Calculated properties

YMgB5O10 (space group P2_1/c) by DFT-r2SCAN → formation energy per atom -2.91 eV atom⁻¹
CsRbHg (space group R3m) by DFT-r2SCAN → formation energy per atom -0.11 eV atom⁻¹
Sc3ZrN (space group P6_3/mmc) by DFT-r2SCAN → formation energy per atom -0.85 eV atom⁻¹
A-site-ordered perovskite NdCu3Ru4O12 by DFT-r2SCAN → formation energy per atom -1.36 eV atom⁻¹
ScThO3 (space group Pnma) by r2SCAN+rVV10 → formation energy per atom -3.64 eV atom⁻¹
TaMoTe3I (space group Pmmn) by r2SCAN+rVV10 → formation energy per atom -0.34 eV atom⁻¹
Ta3Co2Hg2 (space group I4/mmm) by DFT-r2SCAN → formation energy per atom 0.05 eV atom⁻¹
Bi3SbS6 (space group P2_1/m) by r2SCAN+rVV10 → formation energy per atom -0.42 eV atom⁻¹
NaZnInSeS2 (space group R3m) by DFT-r2SCAN → formation energy per atom -1.00 eV atom⁻¹
NaAlTe2 (space group I-42d) by r2SCAN+rVV10 → formation energy per atom -0.80 eV atom⁻¹
Mg16Sb8N23F (space group P1) by r2SCANh → formation energy per atom -0.61 eV atom⁻¹
Ga23Ge2As11P12 (space group P3m1), no spin by DFT-HSE06 → formation energy per atom -0.43 eV atom⁻¹